{"formula": "CrW4Nb2Ta", "sg": "R-3m", "xc": "GAM", "formation enthalpy [eV atom⁻¹]": 0.1}
{"formula": "WSnSe4", "sg": "Cm", "xc": "rVV10", "formation enthalpy [eV atom⁻¹]": -0.2}
{"formula": "ZnZr2C", "sg": "P63/mmc", "xc": "r2SCAN", "formation enthalpy [eV atom⁻¹]": -0.6}
{"formula": "Co6PtMn5", "sg": "Cmmm", "xc": "mBEEF", "remark": "doubtful: it includes the strain energy of another functional's geometry", "formation enthalpy [eV atom⁻¹]": -0.2}
{"formula": "Ga2Co3Mn", "sg": "P-3m1", "xc": "MACE-MPA-0 (machine-learned potential)", "formation enthalpy [eV atom⁻¹]": -0.3}
{"formula": "RuNi6Pd2", "sg": "Immm", "xc": "r2SCAN", "remark": "doubtful", "formation enthalpy [eV atom⁻¹]": 0.1}
{"formula": "Pd6InGe", "sg": "Fmmm", "xc": "SevenNet-0 (machine-learned potential)", "formation enthalpy [eV atom⁻¹]": -0.3}
{"formula": "La3ScBiSb3", "sg": "Amm2", "xc": "PET-OMat-S (machine-learned potential)", "formation enthalpy [eV atom⁻¹]": -1.1}
{"formula": "PtTiS2Te2", "sg": "P2/m", "xc": "r²SCAN+D3(BJ)", "formation enthalpy [eV atom⁻¹]": -0.8}
{"formula": "GaY3O", "sg": "Pm-3m", "xc": "MACE-MPA-0 (machine-learned potential)", "formation enthalpy [eV atom⁻¹]": -1.5}
{"formula": "Hf2PbSrO6", "sg": "Pmma", "case": "ordering with Pmma symmetry, 33% of pairs unlike", "xc": "PBEsol", "formation enthalpy [eV atom⁻¹]": -3.1}
{"formula": "GdRbSeS", "sg": "P2/m", "xc": "r2SCAN", "formation enthalpy [eV atom⁻¹]": -2.1}